Formula; Space group; Theory; Energy separation between the spin-up and spin-down valence band maxima [eV]; Absolute difference between majority- and minority-spin CBM energies [eV]
Cs₃Ti₂Br₉; #36; r²SCAN+U+rVV10; 1.08; 0.53